Calculated properties

Pt3Hf3Re8Se12S16(011) surface (P-1, triclinic) by r2SCAN+rVV10 -> γ_surf 0.97 J m-2
AgCuHgGeTe4(121) surface (I-4, tetragonal) by r2SCAN -> γ_surf 0.34 J m-2
CuBe2 (Fd-3m), (331) surface by r2SCAN -> γ_surf 2.56 J m-2
RbBiO2(130) surface (C2/c, monoclinic) by r2SCAN -> γ_surf 0.27 J m-2
SrThAs2(100) surface (Fd-3m, cubic) by r2SCAN+rVV10 -> γ_surf 0.77 J m-2
Ta8MoGa2Sn(130) surface (Cccm, orthorhombic) by r2SCAN -> γ_surf 2.34 J m-2
Be3MoN4 (P-43m), (211) surface by r2SCAN (remark: may be polar) -> γ_surf 2.39 J m-2
half-Heusler HfCoBi(210) surface (F-43m, cubic), non-spin-polarized by r2SCAN+rVV10 -> γ_surf 2.08 J m-2
FeIrSb5Te(001) surface (C2/m, monoclinic), non-spin-polarized by r2SCAN -> γ_surf 0.90 J m-2
KSrBi(201) surface (Pnma, orthorhombic) by r2SCAN+rVV10 -> γ_surf 0.48 J m-2
Ca3WO6 (P21/c), (010) surface by r2SCAN+U -> γ_surf 1.13 J m-2
ScBr3 (R-3c), (01-12) surface by r2SCAN+rVV10 -> γ_surf 0.38 J m-2